Simulation summary

HSE06 on r²SCAN geometries predicts that a Ga atom (bonded to 4 O; 3.66 Å from the defect) (the lower in coupling of 2 such) at an O vacancy holding one H (charge +1; as H on metal; the missing O was bonded to 3 Ga and 1 Zn; nearest metals Ga at 2.1 Å, Zn at 2.2 Å, Ga at 2.4 Å, Ga at 2.5 Å and Ga at 3.1 Å) in InGaZnO$_{4}$ (amorphous, low density, 5.53 g/cm³) (remark: such values missed their lab check; a learned potential made the glass; the structure isn't a minimum in HSE06) has a ⁷¹Ga C_Q of -28.7 MHz.